[RPBE] Al at the Σ5 (310)[001] symmetric tilt grain boundary in fcc Ir, one solute atom per 0.94 nm² (remark: only its sign in r2SCAN was checked against measurements): change in ideal work of separation per segregant atom, Rice-Wang thermodynamic model, segregant at its most favourable site on either fracture surface (negative if embrittling) = -0.55 eV
[r²SCAN+rVV10] otherwise H-covered Ge(110), reaction PH3(g) → PH2* + H* (dissociative adsorption) at two bonded surface atoms (bare Ge and bare Ge), 1.36 nm² cell: product-state bond length of the newly formed P–Ge bond = 2.34 Å, product-state bond length of the newly formed H–Ge bond = 1.54 Å
[harmonic transition-state theory on RPBE//rev-vdW-DF2] H atom transfer from adsorbed AlH3Br to the Al-terminated Al3Ti(110) surface, leaving AlH2Br*: base-10 logarithm of the forward reaction rate constant in s⁻¹ at 200 °C = 12.1, base-10 logarithm of the forward reaction rate constant in s⁻¹ at 300 °C = 12.3, base-10 logarithm of the forward reaction rate constant in s⁻¹ at 400 °C = 12.5, common logarithm of the rate constant of the back reaction in s⁻¹ per site, at 300 °C and unit coverages = 11.5
[rev-vdW-DF2] an adatom of Se on free-standing monolayer GaSe (remark: such values missed their lab check): (2+/+) thermodynamic transition level above the valence band edge = -0.72 eV, (2+/+) thermodynamic transition level below the conduction band edge = 2.58 eV, ε(+2/+1) − E_vac = -6.74 eV
[rev-vdW-DF2] parallel bilayer of HfS2 on H-MoTe2 in AbA BcA stacking, sites lettered from the bottom, anions in capitals, strained to a common lattice (remark: not checked against measurements; rough, as the gap is nearly or fully closed): valence-band maximum (VBM) vs. vacuum above the slab = -5.438 eV, CBM energy referenced to the top-surface vacuum level = -5.427 eV
[scalar-relativistic Hartree-Fock] isolated Tc⁰–Tl⁰ atom pair, lowest electronic state found, relative to the separate atoms (remark: not checked against measurements; lacks spin-orbit coupling, which matters here): interaction energy at a separation of 1.1 Å = 188.4 eV, interaction energy at a separation of 1.2 Å = 126.3 eV, interaction energy at a separation of 1.3 Å = 86.47 eV, interaction energy at a separation of 1.4 Å = 59.89 eV, interaction energy at a separation of 1.5 Å = 41.66 eV, interaction energy at a separation of 1.6 Å = 28.76 eV
[ωB97M-V/SMD//B3LYP-D4] the second transition state in the aqueous cleavage of the Si-Si bond of Si(OH)-Si across the dimer of a nine-atom cage cut from Si(100) and capped with H (a cluster model of silicon) by OH⁻, 3 further explicit waters, etchant at 1 mol/L, direct path with no adduct; at this point: H transfer: central Si atomic charge (IAO) = 1.10 e, intrinsic atomic orbital (IAO) charge of the departing silicon = -0.19 e
[transition-state theory on optB88-vdW//r²SCAN+rVV10] clean tungsten (110) surface, bis(ethylcyclopentadienyl)ruthenium adsorbed on a full inhibitor layer of butylphosphonic acid (bound by BuPO3H2 → PC4H10O3* + ½ H2; 5.4 per nm²), less one molecule per cell,, 1.48 nm² cell (remark: not checked against measurements; the reference layer relaxed to a lower form; with estimated vibrations): log10 k_des (k_des in s⁻¹) for desorption of the intact molecule at 150 °C = 10.5, log10 k_des (k_des in s⁻¹) for desorption of the intact molecule at 250 °C = 12.0, log10 k_des (k_des in s⁻¹) for desorption of the intact molecule at 350 °C = 13.0
[optB88-vdW//r²SCAN+rVV10] amorphous SiO2 with 4.1 OH per nm², reaction O-H* + RuO4 → O-RuO3(OH)*, 1.45 nm² cell (remark: r2SCAN+rVV10 missed its lab check on barriers; one patch of a glass that a learned potential made; the slab has a lower form): activation barrier relative to the adsorbed state = 1.24 eV, TS energy relative to separated reactants = 0.53 eV
[HSE] alpha-aluminum(III) oxide (R-3c), C–vacancy complex (C_Al–V_Al), charge +3, spin 5/2, about C1 symmetry, nucleus: O with 4 Al at 1.86 to 2.07 Å, 2.46 Å from the atom with the most spin: Fermi contact hyperfine coupling a_iso of ¹⁷O = -4.16 MHz, electron–nuclear dipolar coupling constant T for ¹⁷O (A∥ = A_iso + 2T) = -5.07 MHz, oxygen-17 quadrupole coupling constant (QCC) = -0.87 MHz, quadrupole asymmetry parameter = 0.72, net unpaired spin inside the atomic Voronoi polyhedron = 0.155 electrons, s-projected spin magnetization within the atom's PAW sphere = 0.004 electrons
[GGA-PBEsol] t-ZrO2 (space group P42/nmc) with 6.25% Y on cation sites, 1.56% compensating V_O and 3.12% uncompensated V_O, each per O site, stress-free, one quasi-random Zr30Y2O61 cell (remark: not checked against measurements): minimum pseudocubic lattice parameter = 5.078 Å, intermediate pseudocubic lattice constant = 5.089 Å, maximum pseudocubic lattice parameter = 5.147 Å
[ωB97M-V//ωB97X-D3(BJ)] gaseous InCl2(NH3), name: amminedichloroindium: contribution of indium 5s atomic orbitals to the molecular orbital that loses an electron on vertical ionization = 42 %, contribution of chlorine 3p atomic orbitals to the molecular orbital that loses an electron on vertical ionization = 27 %, contribution of indium 5p atomic orbitals to the molecular orbital that loses an electron on vertical ionization = 20 %, portion of the vertically ionised orbital falling outside the shells occupied in the free atoms = 6 %, RMS radius of the vertically ionized orbital = 2.0 Å